Calculated properties

crystal  space group  case  theory  remark  result
4H-SiC  -  complex of a F interstitial defect and Sc on the Si site, 4H polytype, charge 0, on the C site with 4 Si at 1.89 Å and the Si site with 4 C at 1.88 to 1.89 Å, atom: Sc with 1 F at 1.87 Å, 4 C at 2.08 to 2.20 Å and 3 Si at 2.58 to 2.59 Å, part of the defect  PBEsol ΔSCF on r²SCAN geometries  such values missed their lab check, which had only other elements  Sc 2p core-level shift with respect to Sc_Si in the -1 charge state 0.03 eV
monoclinic HfO2  P21/c  Mg on Hf's site next to Sc on Hf's site, charge -1, atom: Sc with 6 O at 2.07 to 2.25 Å, part of the defect  HSE06 ΔSCF on r²SCAN geometries  such values missed their lab check, which had only other elements  Sc 2p core-level shift with respect to Sc_Hf in the -1 charge state 0.09 eV